Calculated properties

ZnCo2MnO4 [I-42m]; r2SCAN+U; shear elastic modulus 34 GPa; Young modulus 95 GPa
MgNiCo3O8 [R-3m]; r2SCAN+U; shear elastic modulus 63 GPa; Young modulus 159 GPa